formula  system  theory  remark  result
an isolated pair of neutral Kr and Mo atoms  lowest electronic state found, relative to the separate atoms  scalar-relativistic ωB97M-V  not checked against measurements  interaction energy (2.2 Å apart) 2.157 eV; interaction energy (2.4 Å apart) 1.150 eV; interaction energy (2.6 Å apart) 0.599 eV; interaction energy (2.8 Å apart) 0.327 eV; interaction energy (3 Å apart) 0.190 eV; interaction energy (3.25 Å apart) 0.105 eV
wz-ZnO with a cation-site Mg concentration of 25%  zero pressure, one Zn36Mg12O48 SQS  r2SCAN+rVV10  -  mean Born effective charge of Zn (perpendicular to c) 2.03 e; mean Born effective charge of Zn (along c) 2.08 e; mean Born effective charge of Mg (perpendicular to c) 1.90 e; mean Born effective charge of Mg (along c) 1.96 e; mean Born effective charge of O (perpendicular to c) -2.00 e; mean Born effective charge of O (along c) -2.05 e
elementary step Al(CH3)2Cl* → Al(CH3)2* + Cl* on the Al-terminated (110) surface of γ-TiAl  -  harmonic transition-state theory on optB88-vdW//rev-vdW-DF2  the same calculation in rev-vdW-DF2 missed its lab check on barriers; a lower minimum than the products' lies just after the saddle  log10 of the backward rate constant in s⁻¹ (300 °C, per site at unit coverages) 12.8
one Mg atom replacing one Al atom 2.3 Å under the Al-terminated (001) face of theta-phase CuAl2  -  rev-vdW-DF2  -  height of Mg above the clean surface's top atoms -2.30 Å; displacement of Mg from the lattice site 0.03 Å; distance from Mg to the nearest Cu 2.61 Å; distance from Mg to the nearest Al 2.78 Å; Bader charge of Mg 1.47 e; largest displacement of a host atom 0.12 Å